crystal & case & functional & remark & result \\
\hline
OH on Cl-precovered Rh(111) (6.0 Cl/nm²) & 1.01 nm² cell & optB88-vdW//rev-vdW-DF2 & the same calculation in rev-vdW-DF2 missed its lab check on clean surfaces & formation energy relative to H$_{2}$O(g) and H$_{2}$(g) 0.24 eV; adsorption energy penalty vs. the clean surface (positive = weaker binding) 0.28 eV \\
O_i defect in amorphous In-Zn oxide, cation ratio In:Zn = 1:3 & at a site where it rests at charge 0 as a peroxide ion, with O bonded to Zn at 2.00 Å, Zn at 2.08 Å, Zn at 2.22 Å, and O bonded to Zn at 2.04 Å, In at 2.13 Å, Zn at 2.13 Å, Fermi level at the conduction band minimum, against ½O2 & HISS & a learned potential made the glass; not checked against measurements, and a related check on crystals missed; a single hole may be bound too weakly; one site in one model; a lower form of another sort isn't counted & E$_{f}$ (q = -1) 0.22 eV \\
F at an interstitial site in amorphous In-Ga-Zn oxide (In:Ga:Zn = 2:1:3 at. ratio) & at a site where it rests at charge -1 as a fluoride ion, with F bonded to Ga at 2.00 Å, Zn at 2.05 Å, In at 2.37 Å, Fermi level at the conduction band minimum, against ½F2 & HSE06 (relaxed in HSE06) & a learned potential made the glass; not checked against measurements; one site in one model & E$_{f}$ (q = -1) -2.83 eV \\
substitutional nitrogen impurity (N_O) in amorphous InGaZnO$_{4}$ prepared by melt quenching at 270 K/ps & at an O site originally bonded to Ga at 1.84 Å, Zn at 1.98 Å, Zn at 2.15 Å, In at 2.20 Å, Fermi level at the conduction band minimum, against ½N2 and ½O2 & HISS & a learned potential made the glass; not checked against measurements, and a related check on crystals missed; a single hole may be bound too weakly; one site in one model & E$_{f}$ (q = 0) 4.87 eV \\
Ru(10$\bar{1}$5) with adsorbed CH$_{2}$N & - & rev-vdW-DF2 & this method missed its lab check & formation energy w.r.t. CH$_{4}$(g) + NH$_{3}$(g) + H$_{2}$(g) 0.38 eV \\
Mo(111) with adsorbed CH$_{2}$C(C)O & - & optB88-vdW//rev-vdW-DF2 & the same calculation in rev-vdW-DF2 missed its lab check & formation energy w.r.t. CH$_{4}$(g) + H$_{2}$O(g) + H$_{2}$(g) 1.78 eV \\
CHCC adsorbed on Si-terminated CoSi2(111) & - & rev-vdW-DF2 & this method missed its lab check & formation energy relative to CH$_{4}$(g) and H$_{2}$(g) 5.07 eV \\
a-In$_{2}$O$_{3}$ with interstitial O & at a site where it rests at charge 0 as a peroxide ion, with O bonded to In at 2.17 Å, In at 2.46 Å, In at 2.46 Å, and O bonded to In at 2.12 Å, In at 2.22 Å, Fermi level at the conduction band minimum, against ½O2 & DD-PBE0 & a learned potential made the glass; not checked against measurements, and a related check on crystals missed; one site in one model; includes a lasting rearrangement of the glass & E$_{f}$ (q = 0) 0.89 eV; E$_{f}$ (q = -2) -0.37 eV \\
Ti(C$_{2}$H$_{4}$)(CH$_{3}$)Cl$_{2}$ on the γ-TiAl(110) surface terminated by Al & - & RPBE//rev-vdW-DF2 & the same calculation in rev-vdW-DF2 missed its lab check & formation energy relative to Ti(s), CH$_{4}$(g), HCl(g) and H$_{2}$(g) -0.21 eV \\
a-ZrO$_{2}$/a-SiO$_{2}$ interface with a nearby oxygen vacancy & 0.3 Å into the amorphous ZrO2 from interface 1, at a site bonded to 1 Si + 1 Zr, Fermi level at the VBM of amorphous ZrO2, against O2 molecules & HSE06 & one site in one model; not checked against measurements & E$_{f}$ (q = +1) 2.93 eV; E$_{f}$ (q = 0) 5.40 eV \\
MoHCp2 adsorbed on Mo/Si-terminated tetragonal MoSi2(110) & - & optB88-vdW//rev-vdW-DF2 & the same calculation in rev-vdW-DF2 missed its lab check & ΔE$_{f}$ (vs. Mo(s), CH$_{4}$(g), H$_{2}$(g)) 9.49 eV \\
Ta(HCl)NCl$_{2}$ adsorbed on (10$\bar{1}$1)-oriented ε-TaN terminated by nitrogen atoms & - & RPBE//rev-vdW-DF2 & the same calculation in rev-vdW-DF2 missed its lab check; some starts fell apart, so it may be short-lived & formation energy relative to Ta(s), HCl(g), NH$_{3}$(g) and H$_{2}$(g) -4.04 eV \\
N on O's site in amorphous In-Ga-Zn oxide (In:Ga:Zn = 1:3:2) & at an O site originally bonded to Ga at 1.87 Å, Ga at 1.87 Å, Ga at 1.88 Å, Fermi level at the conduction band minimum, against ½N2 and ½O2 & r2SCAN & a learned potential made the glass; not checked against measurements, and a related check on crystals missed; one site in one model & E$_{f}$ (q = +1) 6.11 eV; E$_{f}$ (q = -1) 3.68 eV \\
CH adsorbed on Al/Ni-terminated NiAl(110) & - & r2SCAN+rVV10//rev-vdW-DF2 & the same calculation in rev-vdW-DF2 missed its lab check & formation energy relative to CH$_{4}$(g) and H$_{2}$(g) 1.49 eV \\
interstitial O atom in the vicinity of the a-SiO$_{2}$/a-InGaZnO$_{4}$ interface & 1.7 Å into the amorphous InGaZnO4 from interface 2, bonded to 1 O at charge +2, bonded to 1 Ga + 1 In + 1 Zn at charge -2, Fermi level at the VBM of amorphous InGaZnO4, against O2 molecules & HSE06 & one site in one model; not converged with the cell's size; not checked against measurements & E$_{f}$ (q = +2) -0.40 eV; E$_{f}$ (q = -1) 3.65 eV; E$_{f}$ (q = -2) 5.15 eV \\
CH$_{3}$CH$_{2}$CH$_{2}$ on the Si-terminated (111) surface of C54-phase TiSi$_{2}$ & - & RPBE//rev-vdW-DF2 & the same calculation in rev-vdW-DF2 missed its lab check & formation energy relative to CH$_{4}$(g) and H$_{2}$(g) 2.32 eV \\